tetragonal AsScSr(100) surface [P4/nmm], 10.6 Å film
functional: PET-OMAD-S (machine-learned potential)
surface energy: 0.77 J/m²